Calculated properties

Calculations on initially clean Al(111) after adsorption of 10.9 I atoms per nm² (lateral cell area of 0.83 nm²) with r2SCAN+rVV10 (remark: a rebuilt layer, which a real surface needn't reach; from a provisional projection) yield a mean ICOHP in the starting surface of the aluminum–aluminum back bonds that remain intact, surface Al subsequently bonded to 1 added I of -1.85 eV and a post-modification mean ICOHP of surviving Al-Al back bonds at surface Al bonded to 1 added I of -2.10 eV. With r2SCAN+rVV10, we obtain for initially bare amorphous Al2O3, after adsorbing 14.4 HCl per nm² (1.11 nm² cell) (remark: a rebuilt layer, which a real surface needn't reach; from a provisional projection; one patch of a glass that a learned potential made) a back-bond strength as mean ICOHP before modification, O–Al bonds that stay intact at surface O bonding to 1 added H of -6.37 eV and a post-modification mean ICOHP of surviving back bonds to Al at surface O bonded to 1 added H of -5.39 eV.